DFT results

| compound | space group | case | functional | lowest optical phonon at the zone centre (negative if imaginary) [cm⁻¹] |
|---|---|---|---|---|
| Sb3As | R-3m | +3% biaxial strain in the (0001) plane, other dimensions held | PBE | 30.55 |